Computed values

compound & space group & functional & result \\
\hline
CsLuZnSe3 & Cmcm & DFT (r2SCAN) & high-frequency dielectric constant ε_∞ (r2SCAN) 4.93 \\
CsGaO2 & I-42d & hybrid DFT (HSE06) & calculated E_g (direct) 5.05 eV \\
HfRuSn & P-62m & DFT (r2SCAN) & ΔE_f -0.56 eV/atom \\
LiCr2SbO6 & R3 & r2SCAN+U, averaged at 300 K & direction-averaged hole mass 7.35 mₑ \\